Simulation summary

r2SCAN+rVV10 gives the reaction Si-C + HBr → Si-Br + H-C of one molecule with one Si-C bond in hydrogenated amorphous silicon carbonitride (a-SiCN:H, 39 at.% H, Si36N22C28H54 cell) (in the activated complex, from one site chosen for its low-lying saddle point, scissile bond 1.92 Å, target Si with a first shell of 2 N and 2 C, leaving C with 1 H and 3 Si at 93°, 102° and 146° to the scissile bond) (remark: the glass is a bond-switching model; the highest of 2 saddles) a QTAIM charge of the attacked Si center of 2.88 e, a Bader charge of the leaving carbon of -2.01 e, a QTAIM charge of the molecule's Br atom of -0.48 e and a Bader charge on the transferred H atom of 0.27 e. CCSD(T)//ωB97X-D3(BJ) gives gaseous SnMe2F2 (name: difluorodimethyltin) (remark: not checked against measurements) a vertical IP of 11.07 eV, an AIE of 10.23 eV, an electron affinity (adiabatic) of 0.52 eV and a VDE (anion) of 2.48 eV. r2SCAN+rVV10 gives HfCl4 adsorbed on Si(111) with monolayer OH termination of the top Si atoms (molecular adsorbate, areal density 0.87 nm⁻²) (remark: an idealized termination) a vacuum level shift ΔE_vac due to adsorption of 1.34 eV. PBEsol on HSE06 geometries gives interstitial H next to interstitial H in rutile TiO2 (space group P42/mnm) (charge +1, spin 1/2, about C1 symmetry, nucleus: Ti with 6 O at 1.87 to 2.03 Å, 2.87 Å from the atom with the most spin) (remark: hardly checked against measurements for such a metal; this charge is never the stable one; much of the isotropic part may be the PAW potential's error; the orbital term is left out, and may be large) an isotropic hyperfine parameter a for ⁴⁷Ti of 3.48 MHz. DFT-r2SCAN predicts that Sn on the Ga site paired with an O monovacancy (Sn_Ga–V_O) in beta-gallium oxide (charge +1, O position with CN 3 and d(O–Ga) = 1.84–1.94 Å, plus Ga position with CN 4 and d(Ga–O) = 1.84–1.87 Å) has a q_Bader(Ga) for one atom 3.3 Å from the defect center of 1.90 e, an average Bader charge of 2 O atoms 3.3 Å from the defect center of -1.30 e and an average Bader charge of 2 O atoms 4.5 Å from the defect center of -1.31 e. DFT-r2SCAN gives an As-on-In antisite defect (As_In) in CuAu-type In0.5Ga0.5As (ordered alloy, lowest-energy configuration for each charge state) (remark: not checked against measurements) a defect relaxation volume in charge state +1 at E_F = E_VBM of -1.0 Å^3, a trace of the relaxation volume tensor for q = +1, E_F at the CBM of 14.4 Å^3, a ∂E^f/∂ε_biax, (001) plane, tensile ε > 0, q = +1, E_F = VBM of -30 meV/% and a strain derivative of the defect formation energy, dE_f/dε, for uniaxial tensile stress along [100] (tetragonal cell axes), q = +1, E_F at the VBM of -15 meV/%. B2GP-PLYP-D3(BJ)//ωB97X-D3(BJ) predicts that the gas-phase dissociative electron attachment e⁻ + AlMe2(OiPr) → AlMe2⁻ + OiPr (remark: not checked against measurements) has an E_th (thermochemical, 0 K) of 4.31 eV. RPBE ΔSCF on r2SCAN+rVV10 geometries predicts that a C atom (bonded to H, 2 C and Mo; one of 12 alike) of gaseous bis(benzene)molybdenum (Mo(C6H6)2) (isolated, in vacuum) (remark: its lab check passed, but lacked some of these elements) has a C 1s binding energy (referenced to the vacuum level, calibrated to one measured line) of 289.88 eV and a ΔBE(C 1s) vs. gas-phase CH4 (reference C bonded to 4 H) of -0.96 eV. HISS predicts that Zr on the Si site (Zr_Si) in α-quartz silica (total magnetic moment 0 μB for q = 0 and 1 μB for q = -1) (remark: the same atoms are lower as another defect; such barriers missed their lab check, and real ones can be far lower) has a classical electron capture barrier at charge 0 from the configuration coordinate diagram of 0.17 eV. HSE06 on r2SCAN+rVV10 geometries predicts that non-polar orthorhombic (Pbcn) HfO2 with Sc on 12.5% of the cation sites and Nb on 12.5% of the cation sites (stress-free, one quasi-random Hf24Sc4Nb4O64 cell) (remark: not checked against measurements) has a highest occupied state relative to that of the ferroelectric Pca2_1 phase (anion alignment) of -0.36 eV and a conduction-band-minimum shift from the polar Pca21 phase's value, anion-aligned of 0.25 eV. RPBE//r2SCAN+rVV10 gives the reaction Mg* + WF6(g) → [1 W in Mg's place, with 4 F adsorbed]* + MgF2(g) at a top Mg atom (originally bonded to 5 O) on bare MgO(100) surface (periodic surface cell, 1.41 nm² in area) (remark: not checked against measurements; the new atom lies far from the old one's site) a reaction energy for the conversion step of -1.05 eV. CCSD(T)//ωB97X-D3(BJ) gives the gas-phase dissociative electron attachment e⁻ + 1,3-C4F6 → CF2CFCFCF⁻ + F (parent molecule: hexafluoro-1,3-butadiene) (remark: not checked against measurements) an E_th (thermochemical, 0 K) of 2.76 eV. DFT-HSE06 predicts that a Hf atom (bonded to 6 O at 2.03 to 2.18 Å; 6.1 Å into the amorphous HfSiO4 from the interface) in a stack of HfSiO4 film on the Si(001) substrate (remark: one small model of the interface) has an IAO partial charge on Hf in the ground state of 1.66 e. HSE06 (relaxed in HSE06) predicts that one F atom replacing one O atom in amorphous In-Zn oxide (In:Zn atomic ratio 1:5) (O site whose first shell was Zn at 1.93, 1.99, 2.04 and 2.07 Å, electron chemical potential at the CBM, atomic chemical potentials set by ½F2 and ½O2) (remark: a learned potential made the glass; not checked against measurements; one site in one model) has an energy of formation for charge state +1 of -1.29 eV. harmonic transition-state theory on r2SCAN+rVV10//rev-vdW-DF2 predicts that the reaction Ti(CH3NCH2)(N(CH3)2)2(Cp)* → Ti(N(CH3)2)2(Cp)* + CH3NCH2* on Si-terminated C54-TiSi2(111) (remark: the same calculation in rev-vdW-DF2 missed its lab check on barriers) has a log10 of the forward rate constant in s⁻¹ at 200 °C of -3.8, a log10 of the forward rate constant in s⁻¹ at 300 °C of -0.8, a log10 of the forward rate constant in s⁻¹ at 400 °C of 1.2 and a 300 °C reverse rate constant per site at unit coverages, log10(k/s⁻¹) of -8.7. DFT-r2SCAN predicts that a Ga atom (bonded to 4 O; 3.17 Å from the defect) at an O vacancy (charge +2; the missing O was bonded to 1 In and 2 Ga; nearest metals Ga at 2.0 Å, Ga at 2.1 Å, In at 2.2 Å, Ga at 3.2 Å and In at 3.2 Å) in amorphous In-Ga oxide (In:Ga = 3:1) (remark: not checked against measurements; a learned potential made the glass; without the cell's charged background, about 0.2 eV higher per unit of positive charge; with the core hole its sign may differ) has an initial-state gallium 1s core-electron binding energy minus its mean value in the film without defects of -0.17 eV and a defect-induced initial-state shift in the Ga 1s binding energy of the same atom of 0.04 eV.